Calculated properties

crystal, functional, remark, ΔE for moving the solute from its most stable bulk Ag site to the segregation site (negative = downhill) [eV]
GB diffusion of Ni in the Σ5 (210)[001] symmetric tilt GB of fcc Ag, RPBE, the same calculation in r2SCAN missed its lab check; may depend on the cell's width, -0.26